formula, case, method, remark, result
Mo on the Al site at the Σ3 (112)[1-10] symmetric tilt grain boundary of CsCl-type NiAl, 1.24 solute atoms/nm², LAK + Landauer transport, the same calculation in r2SCAN missed its lab check on pure metals' clean boundaries; may not be converged, specific resistance added to the clean boundary's 0.282 fΩ m²; specific resistance 0.588 fΩ m²; mean electron reflection probability 38.1 %; Landauer conductance per area 0.6473 ×10¹⁵ S/m²
interstitial O at the asymmetric 64° grain boundary (8 -9 1 12)/(3 2 -5 -18) in hcp Ru, "site ranked 2 of 159 from the most stable by a learned potential, 0.8 solute atoms per nm²", r²SCAN + Landauer transport, this method missed its lab check on pure metals' clean boundaries, specific resistance added to the clean boundary's 0.028 fΩ m²; specific resistance 0.720 fΩ m²; mean electron reflection probability (incident from the (8 -9 1 12) grain) 54.5 %; mean electron reflection probability (incident from the (3 2 -5 -18) grain) 56.3 %; Landauer conductance per area 0.7698 ×10¹⁵ S/m²
Si substituting for Ti at the asymmetric 82° grain boundary (-1 3 -2)/(-1 0 1) in C54 TiSi2, "lowest arrangement found, 9.93 antisite atoms per nm², with a the shortest axis and c the longest", PBEsol + Landauer transport, the same calculation in r2SCAN missed its lab check on pure metals' clean boundaries; includes any change in the boundary's own structure; a lower structure may exist, specific resistance added to the clean boundary's 1.29 fΩ m²
Ag at the coherent Σ3 (112)[1-10] twin STGB of Mo (bcc), "substitutional solute on the Mo site, 2.74 atoms nm⁻²", PBEsol + Landauer transport, the same calculation in r2SCAN missed its lab check on pure metals' clean boundaries; may not be converged, specific resistance added to the clean boundary's 0.136 fΩ m²; specific resistance 0.784 fΩ m²; mean electron reflection probability 49.3 %; Landauer conductance per area 0.6284 ×10¹⁵ S/m²
Si at the Σ11 (113)[1-10] symmetric tilt grain boundary in fcc Ir, "substituting for Ir, 2.72 solute atoms per nm²", LAK + Landauer transport, the same calculation in r2SCAN missed its lab check on pure metals' clean boundaries; may not be converged, specific resistance added to the clean boundary's 0.195 fΩ m²; specific resistance 0.493 fΩ m²; mean electron reflection probability 49.7 %; Landauer conductance per area 1.009 ×10¹⁵ S/m²
Σ = 13 (320)[001] symmetrical tilt grain boundary decorated with zinc in face-centred cubic Cu, "substitutional solute on the Cu site, 1.45 atoms nm⁻²", LAK + Landauer transport, the same calculation in r2SCAN missed its lab check on pure metals' clean boundaries; may not be converged, specific resistance added to the clean boundary's -0.006 fΩ m²; specific resistance 0.114 fΩ m²; mean electron reflection probability 11.7 %; Landauer conductance per area 1.027 ×10¹⁵ S/m²
CsCl-type RuAl bicrystal with S-for-Al substitution at its Σ5 (310)[001] symmetric tilt boundary, 1.18 solute atoms/nm², LAK + Landauer transport, the same calculation in r2SCAN missed its lab check on pure metals' clean boundaries; may not be converged, specific resistance added to the clean boundary's 0 fΩ m²; specific resistance 2.56 fΩ m²; mean electron reflection probability 76.9 %; Landauer conductance per area 0.3000 ×10¹⁵ S/m²
Zn substituting for Al at the Σ5 (210)[001] symmetric tilt grain boundary in L12 Al3Sc, 0.89 solute atoms per nm², r²SCAN + Landauer transport, this method missed its lab check on pure metals' clean boundaries; may not be converged, specific resistance added to the clean boundary's 0.13 fΩ m²; specific resistance 1.67 fΩ m²; mean electron reflection probability 49.0 %; Landauer conductance per area 0.2936 ×10¹⁵ S/m²